Computed values

At the DFT (LDA) level, Co2NiPt2CuAl6 (Pmm2) shows a N(E) within ~0.4 eV of EF of 0.377 states/eV per atom.
According to PBE+D3, Cu3O2Se (P-6m2) (at 2.5 GPa) (remark: doubtful) has a N(E) within ~0.4 eV of EF of 0.518 states/eV per atom.
At the DFT (PBE) level, Co5Pd3Si2Ge2 (Pmm2) (under an applied pressure of 4.5 GPa) shows a N(E) within ~0.4 eV of EF of 0.766 states/eV per atom, a spin polarization ratio near the Fermi energy of -17.10 % and a maximum site-projected spin moment of 0.603 μB.
According to DFT (PBE), HfTi2N3 (C2/m) has a N(E) within ~0.4 eV of EF of 0.385 states/eV per atom and an energy per atom referenced to the P2/m atomic arrangement of 0.048 meV atom⁻¹.
At the DFT (r2SCAN) level, Zr3WMo2N6 (P3m1) (at 10 GPa) shows a N(E) within ~0.4 eV of EF of 0.408 states/eV per atom.
According to DFT (LDA), copper disulphide (Pa-3) (-1% [111] uniaxial strain) has a N(E) within ~0.4 eV of EF of 0.497 states/eV per atom.
At the PBE+D3(BJ) level, WMo3S8 (Pm) shows a N(E) within ~0.4 eV of EF of 0.324 states/eV per atom.
At the DFT (r2SCAN) level, W6AlSiC4 (P-6m2) (+2% uniaxial strain along [1-100]) shows a N(E) within ~0.4 eV of EF of 0.575 states/eV per atom.
At the DFT (PBE) level, HfZrFe2Si2 (P-62m) shows a N(E) within ~0.4 eV of EF of 0.696 states/eV per atom, a spin polarization ratio near the Fermi energy of 10.20 % and a maximum site-projected spin moment of 0.839 μB.
At the DFT (PBEsol) level, Ti2GeSi3 (P2/c) (+2% biaxial strain in the (001) plane) shows a N(E) within ~0.4 eV of EF of 0.356 states/eV per atom, an energy relative to the unstrained structure of 11.08 meV atom⁻¹ and an average of the two in-plane principal stresses (tension taken as positive) of 5.957 GPa.
At the DFT (PBE) level, MgNiFe4O8 (R3m) (+1.12% shear, axes [11-20] and [0001]) (remark: doubtful) shows a N(E) within ~0.4 eV of EF of 0.456 states/eV per atom and an energy relative to the unstrained structure of 0.207 meV atom⁻¹.
According to DFT (PBEsol), LuScMn4O8 (C2/m) (remark: not the ground state) has a N(E) within ~0.4 eV of EF of 0.305 states/eV per atom and a spin polarization ratio near the Fermi energy of 71.18 %.
According to PBE+D3, ordered Si2.5Ge0.5P4 (Pm) (biaxially strained by +3% in the (010) plane, cell otherwise fixed) has a N(E) within ~0.4 eV of EF of 0.166 states/eV per atom.
At the DFT (PBE) level, Sc5PtSb3 (P63/mcm) (-1.5% (0001) biaxial strain) shows a N(E) within ~0.4 eV of EF of 0.921 states/eV per atom, an energy relative to the unstrained structure of 4.420 meV atom⁻¹ and an average of the two in-plane principal stresses (tension taken as positive) of -1.568 GPa.
At the DFT (r2SCAN) level, ordered Zr0.25Ti0.75S2 (C222) (-1.5% (001) biaxial strain) shows a N(E) within ~0.4 eV of EF of 0.141 states/eV per atom, an energy relative to the unstrained structure of 2.861 meV atom⁻¹ and an average of the two in-plane principal stresses (tension taken as positive) of -1.316 GPa.
At the DFT (r2SCAN) level, V2MoS6 (P42/mnm) shows a N(E) within ~0.4 eV of EF of 0.657 states/eV per atom.